Calculated properties

Compound & Symmetry & Case & Method & Remark & Result \\
\hline
bare GaAs (110) substrate & - & N atom (bonded to 2 C and Si, and to Ga of the surface) of intact adsorbed SiMe2(NMe2)2, adsorbed at a surface density of 0.74 × 10¹⁴ per cm² & r²SCAN ΔSCF on r²SCAN+rVV10 geometries & not checked against measurements & ΔE$_{b}$(N 1s) vs. N bound to 2 C and one Si in gaseous (CH3)2Si[N(CH3)2]2 0.70 eV; N 1s XPS binding energy shift due to initial-state effects, relative to N attached to 2 C and Si in bis(dimethylamino)dimethylsilane (BDMADMS) vapor 2.76 eV; N 1s core-level shift due to final-state relaxation (reference: nitrogen attached to 2 C and one Si in an isolated SiMe2(NMe2)2 molecule) -2.06 eV \\
a-HfO$_{2}$-coated a-SiO$_{2}$ & - & interstitial H (charge -1; 2.9 Å into the amorphous HfO2 from the interface; nearest its centre are H at 0.0 Å, Hf at 1.9 Å and Hf at 2.1 Å) in a stack & PBEsol on HSE06 geometries & atoms' shifts narrowly missed their lab check; one small model of the interface; includes a wider rearrangement of the stack & defect-induced initial-state O 1s core-level shift for one atom 3.4 Å from the defect center 0.03 eV; defect-induced initial-state Hf 4f core-level shift for one atom 3.4 Å from the defect center -0.35 eV; initial-state O 1s core-level shift (CLS) in binding energy due to the defect for a single atom at 3.6 Å from its centre (lower in value of 2 inequivalent sites there) -0.39 eV; defect-induced O 1s XPS binding energy shift in the initial-state approximation for the one atom of the higher-valued of 2 types located 3.6 Å from the center of the defect -0.19 eV \\
low-cristobalite SiO$_{2}$(101) (single-silanol coverage: 4.9 nm⁻²) & - & band of the Si-O stretch of OH bonded to Si (mixed with the motion of the slab's own bonds; the highest in wavenumber of 3 such; one mode per cell) at the reacting site after the step O-H* + Si(nPr)(OMe)3 → O-Si(OMe)3* + C3H8, simulation cell of 1.6 nm² & rev-vdW-DF2 & not checked against measurements; the product may have lower forms & IR band intensity per simulation cell (electric field along the surface normal) 12 km/mol \\
a-In–Ga–Zn–O with cation ratio In:Ga:Zn = 4:1:1 & - & In atom (bonded to 5 O; to 6 O without the defect; 3.64 Å from the defect) at interstitial H (charge -1; as H on metal; nearest metals In at 1.8 Å, Zn at 2.0 Å, In at 2.6 Å, Ga at 3.0 Å and Ga at 3.2 Å) & HSE06 on r²SCAN geometries & such values missed their lab check, which had only other elements; a learned potential made the glass; usually not the lowest form at this charge & ¹¹⁵In quadrupolar coupling constant C_Q 216 MHz \\
SiC & P63mc & Cl on C's site at the threading edge (a-type) dislocation, 4H polytype, Burgers vector 1/3⟨11-20⟩, line along [0001], glide plane (1-100), lowest core structure found, one defect per 10.1 Å of line & r2SCAN & - & d$_{NN}$(Cl) at the dislocation core, q = +1 2.21 angstrom; net atomic charge of Cl at the dislocation core from Löwdin population analysis, charge state +1 0.04 e; core-centre distance of the minimum-energy site, charge +1 1.1 angstrom; excess Voronoi volume, in the undecorated dislocation core, of the lowest-energy site for defect charge +1 35.0 % \\
4H-SiC (P63mc) with Se on 2.78% of the Si sites (1.3×10²¹ cm⁻³) & - & periodic array of neutral dopants, site beside 4 C (quasi-cubic), at the undoped r2SCAN lattice, site symmetry 3m, no spin-orbit coupling & r2SCAN & not checked against measurements; another form is close in energy, and other methods may prefer it & mean energy of the Se p level in the conduction band relative to the VBM 3.23 eV; bottom of the Se p level in the conduction band (above the valence band edge) 2.83 eV; Se p level top in the CB, measured from the VBM 3.84 eV; electron occupancy of the resonant Se p level in the conduction band 0.0 %; share on Se of the Se p level in the conduction band 28 % \\
a-In–Ga–Zn–O with cation ratio In:Ga:Zn = 2:3:1 & - & O atom (neighbours Ga at 1.82 Å (which has 4 O), Ga at 1.88 Å (4 O), In at 2.23 Å (6 O); 1.76 Å from the defect) at an O vacancy (charge +2; the missing O was bonded to 1 In and 2 Ga; nearest metals Ga at 1.9 Å, Ga at 2.3 Å, In at 2.5 Å, In at 3.0 Å and Ga at 3.2 Å) & LAK with a full core hole on r²SCAN geometries & such values missed their lab check; a learned potential made the glass & O K-edge XANES onset shift (same atom, with defect minus without) 0.09 eV; O K-edge XAS spectral centroid relative to that of the same atom in the absence of the defect -0.38 eV \\
monoclinic hafnia & P2$_{1}$/c & Zr–Ba complex ($\mathrm{Zr_{Hf}}$–$\mathrm{Ba_{Hf}}$), charge -1, spin 1/2, about C1 symmetry, nucleus: Hf with 7 O at 2.04 to 2.21 Å, 2.16 Å from the atom with the most spin & DD-PBE0 on HSE06 geometries & this charge is never the stable one; the isotropic part lacks core polarization & isotropic hyperfine coupling constant of ¹⁷⁷Hf -9.24 MHz; ¹⁷⁷Hf anisotropic hyperfine parameter b (A∥ = a + 2b) -0.48 MHz \\
gaseous AsCl2(OiPr)⁺ & - & doublet, cation of: dichloro(isopropoxy)arsine & ωB97X-D3(BJ) & the ion is at best metastable & Hirshfeld partial charge on arsenic 0.61 e; least positive chlorine partial atomic charge (Hirshfeld) 0.09 e; maximum Hirshfeld atomic charge q$_{max}$(Cl) 0.11 e; Hirshfeld charge of the isopropoxy group 0.20 e; Hirshfeld spin density on As 0.43; lowest Hirshfeld atomic spin density among the Cl atoms 0.16 \\
trifluoroacetylacetone (enol) adsorbed on Si(111), with one H on each top Si atom & - & molecular adsorbate, areal density 0.87 nm⁻² & r²SCAN+rVV10 & at best metastable, as a reacted form is lower in r2SCAN+rVV10 & net atoms-in-molecules (Bader) charge on the adsorbate -0.02 e; vacuum energy level shift on adsorption -0.23 eV \\
atomic Cl adsorbate on Si-terminated PtSi(011), indexed with b < a < c, with a preadsorbed Si density of 15.8 per nm² & - & A = 1.58 nm² & optB88-vdW//rev-vdW-DF2 & the same calculation in rev-vdW-DF2 missed its lab check on clean surfaces; the surface itself rearranges; the layer rearranges into a lower form than its reference; the search may have missed a lower arrangement of the layer & adsorption energy, with more negative values meaning stronger binding -3.90 eV; adsorption energy relative to that on the clean surface (positive = destabilized) -0.11 eV \\
non-crystalline ZrSiO$_{4}$ & - & one H2 molecule, at one cell's bottleneck, in a ring of 2 Zr, 3 Si and 5 O atoms, centred 1.96 Å from the nearest atom of the undisturbed glass, closest contact H to O 2.12 Å & r²SCAN+rVV10 & not checked against measurements; a learned potential made the glass & activation energy of permeability (peak of the lowest-barrier path across the glass, gas-phase reference) 0.83 eV; energy barrier for diffusion along the easiest path through the glass (highest point minus lowest-energy site) 0.92 eV; ΔE$_{ZPE}$ for the barrier to permeation 0.18 eV \\
CHCOH(ads) → CCOH(ads) + H(ads) on the Ir(100) surface & - & - & harmonic transition-state theory on r²SCAN+rVV10//rev-vdW-DF2 & the same calculation in rev-vdW-DF2 missed its lab check on barriers & log₁₀ of the forward rate constant k$_{f}$ (s⁻¹) at 200 °C 2.7; log₁₀ of the forward rate constant k$_{f}$ (s⁻¹) at 300 °C 4.6; log₁₀ of the forward rate constant k$_{f}$ (s⁻¹) at 400 °C 5.9; log10 of the reverse rate coefficient in s⁻¹ per surface site at 300 °C, for unit coverages of the reacting species 5.9; reactive sticking coefficient at 300 °C (log10) 0.0 \\
gas-phase ligand exchange TiCpCl3 + AlCl3 → TiCl4 + AlCpCl2 & - & - & ωB97X-D3(BJ) & - & entropy of reaction at 298 K and 1 bar 1.4 J/(mol K); reaction zero-point energy change ΔE$_{ZPE}$ -2.5 kJ mol⁻¹ \\
the reaction Hf(CH3O)(MeCp)2(CH3)(g) + SiH2Cl2(g) → HfSi(s) + 2 cyclo[C(CH2)CHCHCHCH](g) + HCHO(g) + H2(g) + CH4(g) + 2 HCl(g) & - & - & rev-vdW-DF2 & this method missed its lab check, putting depositions too far uphill & ΔE$_{elec}$ of reaction 6.50 eV; Δ$_{r}$G at 200 °C, p$_{i}$ = 1 bar for every gas 2.74 eV; Δ$_{r}$G at 300 °C, p$_{i}$ = 1 bar for every gas 2.06 eV; Δ$_{r}$G at 400 °C, p$_{i}$ = 1 bar for every gas 1.38 eV \\
polar orthorhombic (Pca21) Hf0.5Zr0.5O2 with Y on 3.12% of the cation sites and F on 1.56% of the anion sites & - & stress-free, one quasi-random Zr16Hf15YO63F cell & r²SCAN+rVV10 & not checked against measurements & unit-cell edge length a 5.259 angstrom; lattice constant b 5.050 angstrom; cell parameter c 5.076 angstrom \\